DFT results

Be4LiBN4 (space group R-3m)
functional: a search for other structures (r2SCAN, from learned potentials' guesses)
ΔE from this crystal to the lowest-energy alternative found by structure search: -53 meV per atom

LiRbS (space group P4/nmm)
functional: a search for other structures (r2SCAN, from learned potentials' guesses)
ΔE from this crystal to the lowest-energy alternative found by structure search: 24 meV per atom